Computed values

crystal & space group & case & method & remark & result \\
\hline
MgAg₂SiTe₄ & I4̄ & - & HSE06 & - & computed minimum direct band gap 1.803 eV \\
Cs2ZrClBr5 & I4mm & - & LAK & doubtful & electron effective mass 1.77 m₀ \\
Bi₃La₄Te & P2/c & - & PET-OMAD-S (machine-learned potential) & doubtful: it relaxed to a cell whose proportions differ from the given one's by over 8% & volume 34.9 Å3/atom \\
Cu₂YO₄ & I4₁/a & ε_biax = +3% in the (001) plane, all other strains zero & vdW-DF2 & - & total magnetic moment per atom 0.13 μB per atom \\
VCoNiSi3 & R3m & +2.25% uniaxial strain along [1-100] & HSE06 & - & computed band gap 0.25 eV \\
AlGaPd₂Cd₄ & P6̄m2 & +2.4% (0001) biaxial strain & PBEsol & - & computed band gap 0.00 eV \\
AlIn₂VO₆ & R3 & - & PBEsol+DMFT & - & max. long-lived d moment (PM state) 1.960 μB; instantaneous d-shell moment (maximum over sites) 2.143 μB \\
C3O2 & Cmce & - & r2SCAN+D3(BJ) & - & computed minimum direct band gap 3.987 eV \\